According to r2SCAN molecular dynamics, a PKA on the Ga sublattice of ordered In$_{0.5}$Ga$_{0.5}$As (CuAu-ordered zinc blende structure, bonded to 4 As, 144-atom cell at 0 K, kicked along [0.33 -1 -0.5], 25° from pointing at a bonded neighbour, on a line that passes 1.0 Å from the As atom 2.3 Å ahead, one trajectory after a recoil of 11.9 eV) has an E$_{kin}$ of the PKA at 57.13 fs of 1.87 eV, an E$_{kin}$ of the PKA at 90.4 fs of 0.98 eV, an E$_{kin}$ of the PKA at 131.74 fs of 0.12 eV, an E$_{kin}$ of the PKA at 199.24 fs of 0.08 eV, an E$_{kin}$ of the PKA at 290.06 fs of 0.10 eV and an E$_{kin}$ of the PKA at 436.63 fs of 0.07 eV.

At the r2SCAN molecular dynamics level, a PKA on the Si sublattice of silicon nitride (Si$_{3}$N$_{4}$) (β-Si3N4 structure, bonded to 4 N, 182-atom cell at 0 K, kicked about 3° off [0001], 31° from pointing at a bonded neighbour, on a line that passes 0.1 Å from the Si atom 2.9 Å ahead, one trajectory after a recoil of 106 eV) shows an E$_{kin}$ of the PKA at 412.98 fs of 0.11 eV.

According to r2SCAN molecular dynamics, a PKA on the Se sublattice of tungsten diselenide (WSe$_{2}$) (2H polytype, bonded to 3 W, 150-atom cell at 0 K, at r2SCAN+rVV10's lattice, kicked about 3° off [000-1], 128° from pointing at a bonded neighbour, on a line that passes 0.2 Å from the W atom 4.9 Å ahead, one trajectory after a recoil of 46.9 eV) has an E$_{kin}$ of the PKA at 6.35 fs of 44.89 eV, an E$_{kin}$ of the PKA at 8.5 fs of 43.86 eV, an E$_{kin}$ of the PKA at 12.89 fs of 41.62 eV, an E$_{kin}$ of the PKA at 18.56 fs of 38.17 eV, an E$_{kin}$ of the PKA at 27.06 fs of 29.96 eV and an E$_{kin}$ of the PKA at 40.88 fs of 0.74 eV.